Computed values

Compound, System, Method, Remark, (+3/+2) charge transition level above the a-InGaZnO4 VBM [eV], (+1/0) charge transition level above the a-InGaZnO4 VBM [eV]
"near-interfacial V_O defect with one S atom added, a-SiO2 on a-InGaZnO4", "depth in a-InGaZnO4 = 1.3 Å, relative to interface 1", TASK, one site in one model; a metastable level in HSE06; the glass itself may hold the carrier; includes a wider rearrangement of the stack; the same calculation in HSE06 missed its lab check, 0.26, 0.12